Computed values

rSCAN gives trigonal Hf5FeS6 (P-31m) (remark: not the ground state; doubtful: it includes the strain energy of another functional's geometry) an energy of mixing from HfS and FeS in the P63/mmc structure of -21.46 meV/atom.

AM05+SOC gives trigonal HfFe5S6 (P-31m) (remark: not the ground state; doubtful: it includes the strain energy of another functional's geometry) an energy of mixing from HfS and FeS in the P63/mmc structure of 44.92 meV/atom.